Calculated properties

Task: estimate the r²SCAN with semicore states result for an O atom (bonded to 1 In and 2 Ga at 1.83 to 2.26 Å) in amorphous InGaZnO4 of low density (5.24 g/cm³) (defect-free, quenched sample 6) (remark: such values missed their lab check; a learned potential made the glass).
Answer: C_Q (e²qQ/h) of ¹⁷O 5.24 MHz